When Ni₄TiGeO₈ in Immm, no. 71 (temperature: 300) is calculated with Boltzmann equation in r²SCAN+U, the mean width of the phonons, as a share of their frequency, in r2SCAN+U at 300 K is 2.9 % and the share of the lattice thermal conductivity that is tunnelling between modes at 300 K by the Boltzmann equation in r2SCAN+U is 5.96 %.
When Cu₂NiSiO₅ in C2/m, no. 12 is calculated with Boltzmann equation in r²SCAN+U, the mean width of the phonons, as a share of their frequency, in r2SCAN+U at 300 K is 2.3 %.
We ran Boltzmann equation in r²SCAN+U on Mg₄VO₅ in R3̄m, no. 166 (temperature: 300) and found that its mean width of the phonons, as a share of their frequency, in r2SCAN+U at 300 K is 0.7 % and its share of the lattice thermal conductivity that is tunnelling between modes at 300 K by the Boltzmann equation in r2SCAN+U is 1.93 %.
We ran Boltzmann equation in r²SCAN+U on MgMo₂O₄ in Fd3̄m, no. 227 and found that its mean width of the phonons, as a share of their frequency, in r2SCAN+U at 300 K is 0.5 %.
When A-site-ordered perovskite NdCu₃Fe₄O₁₂ is calculated with Boltzmann equation in r²SCAN+U, the mean width of the phonons, as a share of their frequency, in r2SCAN+U at 300 K is 1.5 %.
We ran Boltzmann equation in r²SCAN+U on Li₅Ni₃Ti₂O₁₀ in P1̄, no. 2 and found that its mean width of the phonons, as a share of their frequency, in r2SCAN+U at 300 K is 2.8 %.
When hübnerite (manganese tungstate) (temperature: 300) is calculated with Boltzmann equation in r²SCAN+U, the mean width of the phonons, as a share of their frequency, in r2SCAN+U at 300 K is 1.9 % and the share of the lattice thermal conductivity that is tunnelling between modes at 300 K by the Boltzmann equation in r2SCAN+U is 5.43 %.
We ran Boltzmann equation in r²SCAN+U on Gd₃CuO₆ in P1̄, no. 2 (temperature: 300) and found that its mean width of the phonons, as a share of their frequency, in r2SCAN+U at 300 K is 2.6 % and its share of the lattice thermal conductivity that is tunnelling between modes at 300 K by the Boltzmann equation in r2SCAN+U is 12.82 %.
When MnVSbO₆ in P2₁/c, no. 14 (temperature: 300) is calculated with Boltzmann equation in r²SCAN+U, the mean width of the phonons, as a share of their frequency, in r2SCAN+U at 300 K is 1.5 % and the share of the lattice thermal conductivity that is tunnelling between modes at 300 K by the Boltzmann equation in r2SCAN+U is 8.00 %.
When calcite-type VBO3 in R-3c is calculated with Boltzmann equation in r²SCAN+U, the mean width of the phonons, as a share of their frequency, in r2SCAN+U at 300 K is 0.6 %.
When SrV₃O₈ in C2/c, no. 15 (temperature: 300) is calculated with Boltzmann equation in r²SCAN+U, the mean width of the phonons, as a share of their frequency, in r2SCAN+U at 300 K is 3.3 % and the share of the lattice thermal conductivity that is tunnelling between modes at 300 K by the Boltzmann equation in r2SCAN+U is 21.00 %.
When spinel nickel germanate is calculated with Boltzmann equation in r²SCAN+U, the mean width of the phonons, as a share of their frequency, in r2SCAN+U at 300 K is 0.9 %.
We ran Boltzmann equation in r²SCAN+U on HfVO₄ in P2/c, no. 13 (temperature: 300) and found that its mean width of the phonons, as a share of their frequency, in r2SCAN+U at 300 K is 1.9 % and its share of the lattice thermal conductivity that is tunnelling between modes at 300 K by the Boltzmann equation in r2SCAN+U is 5.23 %.
When Ti₂V₂O₇ in P1̄, no. 2 (temperature: 300) is calculated with Boltzmann equation in r²SCAN+U, the mean width of the phonons, as a share of their frequency, in r2SCAN+U at 300 K is 1.6 % and the share of the lattice thermal conductivity that is tunnelling between modes at 300 K by the Boltzmann equation in r2SCAN+U is 7.00 %.
We ran Boltzmann equation in r²SCAN+U on Sr₁₆Cu₈O₂₃ in P1̄, no. 2 and found that its mean width of the phonons, as a share of their frequency, in r2SCAN+U at 300 K is 2.3 %.
We ran Boltzmann equation in r²SCAN+U on iron cobaltite (Co₂FeO₄) in Imma, no. 74 and found that its mean width of the phonons, as a share of their frequency, in r2SCAN+U at 300 K is 0.9 %.